Computed values

1. tungsten trioxide (WO₃) (space group P1), (001) in-plane biaxial strain of -2.25%: PBE maximum first-shell W–neighbour separation r_max 2.059 Å, out-of-plane strain normal to (001) 3.353 %
2. WReO₆ (space group Pmma): PBEsol maximum first-shell W–neighbour separation r_max 1.913 Å
3. W₅Mo₂ (space group Fmmm): PBE maximum first-shell W–neighbour separation r_max 2.760 Å
4. TiWSi4 (space group Amm2), -2.4% biaxial strain in the (001) plane: r2SCAN maximum first-shell W–neighbour separation r_max 2.740 Å, out-of-plane strain normal to (001) 3.189 %
5. TaW₂ (space group Fmmm), (001) in-plane biaxial strain of +1.2%: PBE maximum first-shell W–neighbour separation r_max 3.254 Å, out-of-plane strain normal to (001) -1.134 %
6. W4SSe7 (space group Pm), -1% biaxial strain in the (001) plane: PBE+D3(BJ) maximum first-shell W–neighbour separation r_max 2.537 Å, out-of-plane strain normal to (001) 0.393 %
7. ordered W₀.₇₅Mo₀.₂₅SSe (space group Pmm2), (010) in-plane biaxial strain of +1%: PBE+D3(BJ) maximum first-shell W–neighbour separation r_max 2.528 Å, out-of-plane strain normal to (010) -0.350 %
8. ordered WNbSe₃.₅Te₀.₅ (space group Pm), (001) in-plane biaxial strain of +1.5%: r2SCAN+D3(BJ) maximum first-shell W–neighbour separation r_max 2.738 Å, out-of-plane strain normal to (001) -0.576 %
9. W3MoTe8 (space group Pm), at 8 GPa: PBE+D3(BJ) maximum first-shell W–neighbour separation r_max 2.819 Å, (V − V_0)/V_0 -10.21 %
10. WP2 (space group C2/m), -0.5% biaxial strain in the (010) plane: PBEsol maximum first-shell W–neighbour separation r_max 3.161 Å, out-of-plane strain normal to (010) 0.312 %
11. ordered W₀.₇₅Mo₀.₂₅Se₁.₅Te₀.₅ (space group Pmm2), +1% strain applied along the [001] axis: PBE+D3(BJ) maximum first-shell W–neighbour separation r_max 2.720 Å, average transverse strain -0.180 %
12. TiWO₅ (space group Cc), (100) in-plane biaxial strain of +1.6%: PBE maximum first-shell W–neighbour separation r_max 2.220 Å, out-of-plane strain normal to (100) -0.741 %
13. wolframite-type iron tungstate, +2% strain applied along the [001] axis: PBEsol maximum first-shell W–neighbour separation r_max 2.097 Å, average transverse strain -0.669 %
14. TaMo₂WAs₆ (space group Cm), -1.5% strain applied along the [010] axis: PBEsol maximum first-shell W–neighbour separation r_max 2.562 Å, average transverse strain 0.572 %
15. WMoC (space group Pnc2), +2% strain applied along the [100] axis: r2SCAN maximum first-shell W–neighbour separation r_max 2.130 Å, average transverse strain -0.555 %
16. WVO₄ (space group P2₁/c), (010) in-plane biaxial strain of +1.6%: PBE maximum first-shell W–neighbour separation r_max 1.994 Å, out-of-plane strain normal to (010) -1.904 %